When Ca and Nb co-doped wurtzite GaN (16.7% and 8.33% of cation sites, respectively) (stress-free, Ga36Ca8Nb4N48 SQS supercell, one configuration) is calculated with HSE06 (remark: not checked against measurements), the thickness-extensional coupling factor squared, k_t² is 3.1 %.

When the gas-phase dissociation MoOCl(OtBu) → MoCl(OtBu) + O is calculated with r²SCAN-D4//ωB97X-D3(BJ) (remark: not checked against measurements), the energy required to break the bond at T = 0 K is 6.85 eV.

We ran scalar-relativistic MP2 on a single gas-phase pair of neutral Te and Os atoms (lowest electronic state found, head-on collision, vs. center-of-mass energy) (remark: not checked against measurements) and found that its apsis of the collision at 300 eV is 1.008 angstrom.

We ran r²SCAN+rVV10 on a C atom (bonded to H, 2 C and Ru, and to Ru of the surface; one of 2 alike) of intact adsorbed Ru(EtCp)2 on clean Ru(0001) surface (adsorbed at a surface density of 0.99 × 10¹⁴ per cm²) (remark: at best metastable, as a reacted form is lower) and found that its internuclear distance of the carbon-hydrogen bond is 1.08 angstrom, its length of the shortest carbon–carbon bond is 1.45 angstrom, its longest C–C bond length is 1.48 angstrom, its internuclear distance of the carbon-ruthenium bond is 2.19 angstrom, its C–Ru bond length to the surface is 2.36 angstrom and its height above the topmost non-hydrogen atom of the adsorbate-free surface is 2.4 angstrom.

We ran HSE06 on r²SCAN geometries on a Zn atom (bonded to 4 O; 3.63 Å from the defect) at an O vacancy holding one H (charge -1; as H on metal; the missing O was bonded to 1 In, 1 Ga and 1 Zn; nearest metals Ga at 1.4 Å, In at 1.7 Å, Zn at 2.2 Å, Zn at 3.3 Å and In at 3.5 Å) in amorphous InGaZnO4 (remark: such values missed their lab check; a learned potential made the glass; metals trap two of the electrons, and in HSE06 such forms are almost never as stable as charge +1) and found that its electric quadrupole interaction constant C_Q(⁶⁷Zn) is -23.7 MHz.

When the asymmetric 41.0° grain boundary (1 -11 7)/(3 -3 1) (Σ57) in fcc Cu is calculated with r2SCAN (remark: a lower structure may exist), the circumradius of the largest empty Delaunay sphere through the nuclei is 1.96 angstrom.

We ran ωB97M-V//ωB97X-D3(BJ) on the gas-phase dissociative ionization e⁻ + Hf(OEt)4 → Hf(OEt)3 + OEt⁺ (rearranged) + 2 e⁻ (remark: not checked against measurements) and found that its thermochemical threshold at 0 K is 11.35 eV.

We ran PBEsol ΔSCF on r²SCAN+rVV10 geometries on an O atom (in C2H2F3O2; bonded to C, and to Si of the surface) of reacted CF3COOH (turned into C2H2F3O2 (with H from the slab, on Si)) on Si0.5Ge0.5(100)-(2×1) with the dangling bond of every dimer atom saturated by one H (adsorbed at a surface density of 0.82 × 10¹⁴ per cm²) (remark: one random arrangement of the alloy; other products may be lower) and found that its O 1s BE (vs. E_vac of the adsorbate-free surface, one-point calibration to experiment) is 536.87 eV.